| Formula | Space group | Theory | Formation energy [eV per atom] |
|---|---|---|---|
| NbNiRh | Amm2 | DFT-r2SCAN | -0.35 |
| Sc₄PtCu₂Al | R-3m | DFT-r2SCAN | -0.62 |
| Y₂H₄S | R-3m | DFT-r2SCAN | -1.19 |
| VFeRhIr | I-4m2 | DFT-r2SCAN | -0.37 |
| C14H15ClN4O | P-1 | r2SCAN+rVV10 | -0.11 |
| Ba₂IrPd₃Sb₄ | P-4m2 | DFT-r2SCAN | -0.77 |
| C₁₃H₁₈O₃ | P2₁ | r2SCAN+rVV10 | -0.23 |
| C₁₉H₁₃N | C2/c | r2SCAN+rVV10 | 0.03 |
| huntite-type PrGa₃(BO₃)₄ | - | DFT-r2SCAN | -2.58 |
| ScNiSb | P6₃/mmc | DFT-r2SCAN | -0.78 |
| RbYPuCl₆ | P-31c | r2SCAN+U | -2.44 |
| C15H10Cl4N2O5 | P-1 | r2SCAN+rVV10 | -0.36 |